{"compound": "m-HfO2", "system": "complex formed by a Lu substitutional on Hf and a Lu substitutional on Hf (Lu_Hf–Lu_Hf), net spin moment: 1 μB for charge -1, 0 μB for charge -2, metastable defect configuration for charge -2", "method": "DFT (r2SCAN)", "remark": "one charge is never the lowest (negative U); the pair isn't bound at some charges", "mass-weighted displacement ΔQ between charge states -1 and -2 [amu^½ Å]": 1.78, "largest atom displacement on changing charge state, -1/-2 [Å]": 0.09}
{"compound": "pristine Cu(110)", "system": "ordered monolayer of the carboxylic acid C13H26O2 (R-COOH → RCOO* + ½ H2, R = dodecyl), 4.46 molecules per square nanometre, with 2 in the computational cell", "method": "rev-vdW-DF2", "remark": "this kind of calculation missed its lab check; such tilts were far too large", "average tail tilt angle from the surface normal [°]": 38}
{"compound": "alpha-Al2O3", "space_group": "R-3c", "system": "Mo on Al's site, charge +1, spin 1, about C1 symmetry, nucleus: Al with 6 O at 1.85 to 1.97 Å, 3.28 Å from the atom with the most spin", "method": "r2SCAN on HSE06 geometries", "remark": "the isotropic part lacks core polarization", "²⁷Al isotropic hyperfine coupling constant [MHz]": 10.6, "²⁷Al anisotropic hyperfine constant b (A∥ = a + 2b) [MHz]": 1.00}
{"compound": "GaP", "system": "complex formed by an O substitutional on P and a Ga vacancy (O_P–V_Ga), charge 0, C3v symmetry, local vibrational mode: the 2nd highest of 2, in a phonon gap", "method": "RPBE at r2SCAN's lattice", "remark": "its lab check passed, but had no case like this", "harmonic vibrational frequency (64-site supercell, single k-point) [1/cm]": 265}
{"compound": "vacuum-separated ZrO2 (100) slab containing 6 cation planes and constructed from the antipolar orthorhombic structure (space group Pbca)", "system": "-3% biaxially strained bare slab, indexed to a 10.1 × 5.3 × 5.1 Å cell", "method": "r2SCAN+rVV10", "remark": "not checked against measurements; it may have no barrier to the lower form; only metastable", "in-plane polar displacement of cations relative to anions at the film centre (magnitude) [Å]": 0.216, "out-of-plane polar displacement of cations relative to anions at the film centre (magnitude) [Å]": 0.005}
{"compound": "HfZrO4", "space_group": "Pc, no. 7", "system": "complex formed by a N substitutional on O and a Ta substitutional on Hf (N_O–Ta_Hf), polar o-phase, alternating Hf/Zr (001) layers, q = +2, 3-coordinate O site, defect point group C1", "method": "DFT (r2SCAN)", "d(N–O) at the defect [Å]": 1.544, "net μ_spin [μ_B]": 0}
{"compound": "amorphous In-Ga-Zn oxide (In:Ga:Zn = 4:1:1)", "system": "O atom (bonded to 3 In and 1 Ga; 2.79 Å from the defect) at an O vacancy holding one H (charge -1; as H on metal; the missing O was bonded to 1 In and 2 Ga; nearest metals Ga at 1.6 Å, In at 1.7 Å, Ga at 2.1 Å, In at 3.5 Å and In at 3.6 Å)", "method": "DFT (r2SCAN)", "remark": "such values missed their lab check; a learned potential made the glass; it may ionize in a larger cell; metals trap two of the electrons, and in HSE06 such forms are almost never as stable as charge +1", "¹⁷O NMR quadrupolar coupling parameter C_Q [MHz]": -1.24, "quadrupolar asymmetry parameter η_Q": 0.68}
{"compound": "antiferrodistortive SrTiO3", "system": "Ir substitutional on Ti (Ir_Ti), net spin moment: 3 μB for charge +2, 2 μB for charge +1", "method": "HISS", "remark": "depends on the cell's size; may include a distortion of the host itself; from an extrapolated curve; such barriers missed their lab check, and real ones can be far lower", "E_b,n (classical, CC diagram, q = +2 before capture) [eV]": 0.65}
{"compound": "antipolar orthorhombic Pbca ZrO2 with an uncompensated oxygen-vacancy concentration of 3.12% of O sites", "system": "lattice-matched to the (001) plane of the polar phase at +2% biaxial strain, in its own lowest-energy orientation, Zr32O62 supercell", "method": "HSE06 on r2SCAN+rVV10 geometries", "remark": "not checked against measurements", "energy relative to the polar orthorhombic Pca2_1 film [meV per formula unit]": -9.5}
{"compound": "gas-phase ligand exchange via proton transfer In(CH3)3 + CH3C(O)OH → In(CH3C(O)O)(CH3)2 + CH4", "method": "transition-state theory with Eckart tunneling on PW6B95-D3(BJ)//ωB97X-D3(BJ)", "remark": "the same calculation in ωB97M-V missed its lab check on rates; overstated, as the saddle lies below the reactants", "log₁₀ of the second-order rate constant (cm³ molecule⁻¹ s⁻¹) in the infinite-pressure limit at 100 °C": -12.5, "log₁₀ of the second-order rate constant (cm³ molecule⁻¹ s⁻¹) in the infinite-pressure limit at 200 °C": -13.1, "log₁₀ of the second-order rate constant (cm³ molecule⁻¹ s⁻¹) in the infinite-pressure limit at 300 °C": -13.4, "log₁₀ of the second-order rate constant (cm³ molecule⁻¹ s⁻¹) in the infinite-pressure limit at 400 °C": -13.6}
{"compound": "the reaction N2O* → N2* + O* on Ru(0001) precovered with 1.9 (MeCp) per nm²", "system": "1.59 nm² cell", "method": "r2SCAN+rVV10//rev-vdW-DF2", "remark": "the same calculation in rev-vdW-DF2 missed its lab check on clean surfaces' barriers; the clean surface's value is doubtful; the clean surface's cell may differ in width", "change in transition-state energy from the clean surface, with both energies relative to the gas [eV]": 0.05}
{"compound": "amorphous In-Ga mixed oxide with a molar In-to-Ga ratio of 1:1", "system": "Ga atom (neighbours O at 1.80, 1.83, 1.84 and 2.00 Å; nearest metal Ga at 2.77 Å; 2.45 Å from the defect) at an O vacancy (charge +2; the missing O was bonded to 1 In and 2 Ga; nearest metals In at 2.2 Å, Ga at 2.4 Å, Ga at 2.8 Å, In at 2.9 Å and In at 3.4 Å)", "method": "r2SCAN ΔSCF", "remark": "not checked against measurements; a learned potential made the glass; includes a lasting rearrangement of the glass; without the cell's charged background, about 0.2 eV higher per unit of positive charge", "Ga 2p core-level binding energy shift relative to the Ga average in the defect-free film [eV]": 0.45}
{"compound": "a-InGaZnO4 with 6.9 surface OH sites per nm²", "system": "band of the Ga-O stretch of O bonded to Ga and Si (mixed with the Si-O stretch of O bonded to Ga and Si; 2 modes per cell) at the reacting site after the step O-H* + O-SiH3* → (O)2SiH2* + H2 (earlier: SiH3(NiPr2) binds at O-H and loses NiPr2 as HNiPr2), cell area 1.2 nm²", "method": "r2SCAN+rVV10", "remark": "one small patch, and a learned potential made the glass; the product may have lower forms", "average bond length for the stretching mode [Å]": 1.803, "Cartesian interatomic force constant along the bond [eV/Å²]": 17.1, "weight of the assigned motion in the band [%]": 73}
{"compound": "2×1-reconstructed (100) face of germanium with one hydrogen atom chemisorbed on every dimer atom", "system": "band of the antisymmetric deformation of CH3 bonded to C (mixed with the scissor of CH2 bonded to C and N; 5 modes per cell) at the reacting site after the step Ge-H* + Hf(NEtMe)4 → Ge-Hf(NEtMe)3* + HNEtMe, cell area 1.3 nm²", "method": "rev-vdW-DF2", "remark": "not checked against measurements; the product may have lower forms", "infrared band strength per cell for out-of-plane polarisation [km/mol]": 11}
{"compound": "amorphous In-Ga-Zn oxide (In:Ga:Zn = 3:1:1)", "system": "Zn atom (bonded to 4 O; 3.75 Å from the defect) at interstitial H (charge -1; as H on metal; nearest metals In at 1.8 Å, In at 2.0 Å, Ga at 3.2 Å, Zn at 3.3 Å and Ga at 3.5 Å)", "method": "HSE06 on r2SCAN geometries", "remark": "such values missed their lab check; a learned potential made the glass; usually not the lowest form at this charge", "zinc-67 quadrupolar coupling C_Q [MHz]": 29.6}
{"compound": "hydroxylated anatase TiO2(001), with 4.7 terminal OH per nm²", "system": "surface Ti atom (bonded to 5 O, and to O of the adsorbate; 1.5 Å below the adsorbate-free surface's top heavy atom) beside intact adsorbed EtCOOH, coverage 0.78 per nm²", "method": "r2SCAN ΔSCF on r2SCAN+rVV10 geometries", "remark": "the real surface's full reconstruction is left out; less sure for a transition metal in a compound", "Ti 2p3/2 relative binding energy (substrate line set to zero) [eV]": 0.19, "Ti 2p3/2 BE shift from the substrate line (initial-state part only) [eV]": 0.12, "Ti 2p3/2 final-state shift vs. the substrate line [eV]": 0.07}
{"compound": "amorphous In-Zn mixed oxide with a molar In-to-Zn ratio of 1:2", "system": "O atom (neighbours Zn at 1.92 Å (which has 4 O), Zn at 1.98 Å (5 O), In at 2.07 Å (6 O)), defect-free, melt-quenched sample 3, broadened by 1 eV, energy scale aligned to the experimental peak of ZnO", "method": "r2SCAN with half a core hole", "remark": "such values missed their lab check; a learned potential made the glass", "photon energy at which the O K-edge absorption cross section first reaches 0.25 Mb [eV]": 531.48, "spectral centroid E_c of the oxygen K-edge absorption in the range 528 to 548 eV [eV]": 538.55, "O K-edge XAS peak position (1st of 3 peaks) [eV]": 533.6, "O K-edge photoabsorption peak location (no. 2 of 3) [eV]": 538.6, "oxygen K-edge NEXAFS peak position (3rd peak out of 3) [eV]": 544.0}
{"compound": "amorphous In-Zn mixed oxide with a molar In-to-Zn ratio of 2:1", "system": "O atom (bonded to 4 In at 2.21 to 2.40 Å), non-defective cell, melt-quench realization 6", "method": "HSE06 on r2SCAN geometries", "remark": "such values missed their lab check; a learned potential made the glass", "¹⁷O NMR quadrupolar coupling parameter C_Q [MHz]": 2.57}
{"compound": "MgZn7Se8", "space_group": "F-43m, no. 216", "system": "Ru substitutional on Mg (Ru_Mg), alloy with ordered site occupancies", "method": "DFT (r2SCAN)", "remark": "the spin is unsure", "number of unpaired electrons (q = +2)": 0.0, "number of unpaired electrons (q = +1)": 1, "number of unpaired electrons (q = -1)": 3, "Ru site-projected magnetic moment inside the PAW augmentation sphere, defect charge +1 [μ_B]": 0.69, "Ru site-projected magnetic moment inside the PAW augmentation sphere, defect charge -1 [μ_B]": 2.22}
{"compound": "H-terminated Si(110) (apart from the reaction site)", "system": "band of the Si-H stretch of SiH bonded to three Si (one mode per cell) at the reacting site before the step Cl* + H* → HCl(g) (at two top atoms that face each other across a trough (Ge-Cl and Ge-H)), cell area 1.3 nm²", "method": "r2SCAN+rVV10", "harmonic frequency [1/cm]": 2180, "anharmonic wavenumber estimated from a Morse potential [1/cm]": 2102, "ν̃_harm with H replaced by ²H [1/cm]": 1568}
{"compound": "cyclo[CCHCHCHCH] surface species on rhodium (100)", "method": "rev-vdW-DF2", "adsorbate net charge from Bader charge analysis [e]": -0.26, "adsorption-induced work function shift Δφ for a surface area of 1.16 nm² per adsorbate [eV]": -0.58, "ω_max of the adsorbate (harmonic) [1/cm]": 3107}
{"compound": "(V_O + F) near the interface of amorphous SiO2 with overlying monoclinic HfO2(001)", "system": "2.0 Å deep in a-SiO2, measured from interface 1", "method": "TASK", "remark": "one site in one model; one charge is only metastable; the passivant doesn't stay bonded at the defect; the same calculation in HSE06 missed its lab check", "E_t − E_V (+1/0, m-HfO2) [eV]": 5.61}
{"compound": "a-HfAl2O5", "system": "one triplet O2 molecule, lowest-energy site in one cell, centered 2.04 Å from the nearest atom of the pristine glass, shortest O–O contact 2.21 Å", "method": "rev-vdW-DF2 on r2SCAN+rVV10 geometries", "remark": "not checked against measurements; a learned potential made the glass; bonds of the glass change; the search can miss sites where the gas takes an electron or reacts; the gas is partly an ion, which semilocal DFT favours; some of the gas's spin passes to the glass", "gas insertion energy E_ins (w.r.t. the free gas, negative for binding) [eV]": 1.64}
{"compound": "atomic iodine adsorbed on the Ir(111) surface at a cyclopentadienyl precoverage of 1.9 nm⁻²", "system": "surface cell area 1.61 nm²", "method": "optB88-vdW//rev-vdW-DF2", "remark": "the same calculation in rev-vdW-DF2 missed its lab check on clean surfaces; the layer has a lower arrangement that the search missed; the clean surface's cell may differ in width", "ΔΔE_ads vs. clean surface (positive = weaker binding) [eV]": 0.17}
{"compound": "OH-terminated α-cristobalite SiO2(101) with 4.9 single Si-OH groups per nm²", "system": "band of the Si-O stretch of OH bonded to Hf and Si (one mode per cell) at the reacting site before the step O-HfCl3* + Me2NNH2 → O-HfCl2(NHNMe2)* + HCl (earlier: HfCl4 binds at O-H and loses Cl as HCl), cell area 1.6 nm²", "method": "r2SCAN+rVV10", "remark": "not checked against measurements; less sure, as it couples to atoms that were held", "infrared band strength per cell for out-of-plane polarisation [km/mol]": 28}
{"compound": "Co(0001) clean surface", "system": "reaction AlMe2(OiPr) → AlMe(OiPr)* + Me* (dissociative adsorption), 0.84 nm² surface cell", "method": "r2SCAN+rVV10", "remark": "the saddle covers only a later part of the step", "net Bader charge of the reacting Al atom at the saddle point [e]": 2.23, "net Bader charge of the reacting C atom at the saddle point [e]": -0.45}
{"compound": "bilayer of MoSSe (S-Mo-Se from the bottom) over MoSSe (Se-Mo-S from the bottom) along the sliding path from AbA BcB to AbA CaC", "system": "in-plane lattice strained +4% along both axes, site letters run upward, cations lowercase and anions uppercase", "method": "optB86b-vdW", "remark": "not checked against measurements", "lattice parameter fixed to that of the isolated monolayer at the same strain [Å]": 3.354, "change in the electrostatic potential offset (upper vacuum plateau minus lower) [mV]": 163.0, "switchable 2D polarization (half the absolute change in out-of-plane dipole moment per unit area) [pC/m]": 0.722, "C11 component of the monolayer's 2D stiffness tensor [N/m]": 94.4, "C12 component of the monolayer's 2D stiffness tensor [N/m]": 22.3}
{"compound": "reaction dmap* + CH3CH2OH* → Hdmap* + CH3CH2O* on Ni(111)", "system": "Hdmap: 1-dimethylamino-2-propanol, dmap: 1-dimethylamino-2-propoxide", "method": "optB88-vdW//rev-vdW-DF2", "remark": "not checked against measurements", "Δ_rE for separately adsorbed species [eV]": 0.21}
{"compound": "wurtzite BeO", "system": "interstitial N atom (N_i), in the q = -1 charge state", "method": "r2SCAN + T-matrix", "remark": "not checked against measurements; the defect's scattering is probably a little low; a charged defect's resonance can depend on the cell's size", "lowest frequency of resonant phonon scattering, identified from phase shifts, sharp or broad [THz]": 6.1}
{"compound": "reaction IrCl(CO)3(g) + SiH3N(CH3)2(g) → Ir(N(CH3)2)(CO)3(g) + SiH3Cl(g) (ligand exchange)", "method": "ωB97X-D3(BJ)", "molar reaction entropy Δ_rS at T = 298 K and p = 1 bar [J/(mol K)]": -21.6, "ΣZPE(products) − ΣZPE(reactants) [kJ mol⁻¹]": 0.5}
{"compound": "H_Si defect 3.8 Å beneath the Co/Si-terminated (110) surface of CoSi2", "method": "rev-vdW-DF2", "height of the hydrogen atom over the uppermost atoms of the pristine surface [Å]": -3.99, "Δr(H) relative to the lattice site [Å]": 0.74, "d_min(H–Co) [Å]": 1.74, "q_Bader(H) [e]": -0.20, "maximum host-atom displacement [Å]": 0.65}
{"compound": "Rh(CH2CHCH2)(CO)2* dissociation to Rh(CH2CHCH)(CO)2* and H* on the Al/Rh-terminated RhAl(110) surface at a preadsorbed CH3 coverage of 5.9 nm⁻²", "system": "surface cell area 1.01 nm²", "method": "harmonic transition-state theory on optB88-vdW//rev-vdW-DF2", "remark": "the same calculation in rev-vdW-DF2 missed its lab check on clean surfaces' barriers; the barrier may be too high, as the path starts above the reactants' lowest state; the layer rearranges into a higher form than its reference, and a lower one may exist; may be too fast, as any rise to the separated fragments isn't counted", "log10(k_f/s⁻¹) at 200 °C": -4.3, "log10(k_f/s⁻¹) at 300 °C": -1.2, "log10(k_f/s⁻¹) at 400 °C": 1.0, "log₁₀ of the reaction probability per gas-surface collision at 300 °C, without blocking by the layer": -3.2}